First-principles data

BaRh2Sn2 (P4/nmm) by DFT (r2SCAN) -> ε2^inter(0.5 eV) 73, ε2^inter(0.75 eV) 48, ε2^inter(1 eV) 44, ε2^inter(1.25 eV) 26, ε2^inter(1.5 eV) 15, ε2^inter(2 eV) 15
SrPd6Ga4 (P-6m2) by DFT (r2SCAN) -> ħω_p 3.90 eV, root-mean-square Fermi velocity 5.13 ×10⁵ m/s, ρλ 18.5 ×10⁻¹⁶ Ω m², min. plasma freq. 3.88 eV, largest principal plasma frequency 3.91 eV, product of resistivity and electron mean free path along the most favourable axis 17.6 ×10⁻¹⁶ Ω m²
O6 Pd1 Sr2 Y1 (Fm3̄m) by DFT (r2SCAN) -> ε2^inter(0.5 eV) 1.1, ε2^inter(0.75 eV) 0.46, ε2^inter(1 eV) 0.64, ε2^inter(1.25 eV) 0.97, ε2^inter(1.5 eV) 0.83, ε2^inter(2 eV) 0.30
Mg2Pt2In (Immm) by DFT (r2SCAN) -> C44 17.5 GPa, C55 32.8 GPa, C66 46.6 GPa
C8H10FNO4 (C2) by r2SCAN+rVV10 -> me*[100] 1.8 m_0, b-axis electron effective mass 5.2 m_0
H3 Mn1 Rb1 (P6₃/mmc) by r2SCAN shifted to the HSE06 gap -> ordinary-ray index of refraction at a wavelength of 589 nm 1.90, refractive index n in the crystallographic c direction at λ = 589 nm 2.28
Br1 Cs4 H1 I2 (P2/m) by r2SCAN+rVV10 -> formation enthalpy -1.43 eV/atom
Na₂Cu₃(SeO₃)₄·4H₂O (P2₁/c) by r2SCAN+U -> magnetic transition temperature from mean-field theory (MFT) 26 K, θCW -32 K, magnon bandwidth 16 meV, spin-wave velocity along the fastest direction 5.1 km/s, velocity of the slowest spin waves 0.79 km/s
Ca4Ni2RhC5 (C2/m) by DFT (r2SCAN) -> C11 137 GPa, C12 36.3 GPa, C13 93.5 GPa, C22 211 GPa, C23 44.2 GPa, C33 108 GPa
Ga2 Mn1 Ti5 (I4/mmm) by DFT (r2SCAN) -> real part of the dielectric function at 633 nm 5.4, imaginary relative permittivity (2nk) at 633 nm 23
K1 Mo2 O8 Tl1 (P3̄m1) by DFT (r2SCAN) -> main component Vzz of the EFG tensor at Mo 1.28 ×10²¹ V/m², EFG asymmetry parameter η at the Mo site 0.00, magnitude of CQ(Mo) 0.682 MHz, Mo NQR frequency ν_NQR (highest line) 0.205 MHz
CuNi2AsO6 (P1) by r2SCAN+U -> mean atomic volume 9.6 A^3/atom
K3Ge(OH)S3·H2O (P-1) by r2SCAN+SOC -> band gap Eg including spin-orbit coupling (r2SCAN) 3.63 eV [observed: band gap 3.7 eV (triclinic)]
Cu1 In2 S1 Se3 (P1) by r2SCAN+rVV10 -> magnitude of CQ(S) 14.0 MHz, S NQR frequency ν_NQR (highest line) 7.15 MHz
CuMgMn3O8 (C2/m) by r2SCAN+U -> Nv at 300 K 1e+20 cm^-3, splitting between the top valence band and the next same-spin band 1.50 eV, absolute energy difference between the majority- and minority-spin VBMs 0.66 eV
Hf1 Pd2 Zn1 (Pmmn) by DFT (r2SCAN) -> Pd–Zn nearest-neighbor distance 2.70 Å, Hf–Pd nearest-neighbor distance 2.73 Å
Ag1 As1 Na2 O4 (Pmn2₁) by DFT (r2SCAN) -> mean atomic volume 14.8 A^3/atom
As2 La1 Pd2 (P4/nmm) by DFT (r2SCAN) -> mean atomic volume 19.7 A^3/atom
As2 Cr1 Ni1 Sr1 (I4̄m2) by DFT (r2SCAN) -> ρλ figure of merit along the worst transport axis 36.3 ×10⁻¹⁶ Ω m², charge-current spin polarization Pj 100 %
Ce1 S7 Sr3 (Imm2) by r2SCAN+rVV10 -> CBM effective mass 26.00 m_0
Co1 Ge3 La1 (I4mm) by DFT (r2SCAN) -> 5d orbital population per La atom (occupied states) 2.2, occupied La 5d band center relative to the Fermi level -3.29 eV, 4f orbital population per La atom (occupied states) 0.2, occupied La 4f band center relative to the Fermi level -1.77 eV, 3d orbital population per Co atom (occupied states) 8.0, occupied Co 3d band center relative to the Fermi level -1.83 eV
Cu1 S1 Te1 Y1 (P2₁/c) by DFT (r2SCAN) -> mh* at 13° from [101] 0.29 m_0, b-axis hole mass mh,b 1.5 m_0, mh* at 23° from [101̄] 1.7 m_0
Ca1 Pd3 Sn2 (P6/mmm) by DFT (r2SCAN) -> volume-normalized absorption cross section of a small nanosphere in water (400–700 nm) 22 μm²/μm³, volume-normalized absorption cross section of a small nanosphere in water (700–1350 nm) 7.5 μm²/μm³
Na1 O6 Os1 Pb2 (P2₁/c) by DFT (r2SCAN) -> 6s orbital population per Pb atom (occupied states) 1.8, occupied Pb 6s band center relative to the Fermi level -6.60 eV, 6p orbital population per Pb atom (occupied states) 0.9, occupied Pb 6p band center relative to the Fermi level -4.25 eV, 5d orbital population per Os atom (occupied states) 4.9, occupied Os 5d band center relative to the Fermi level -5.81 eV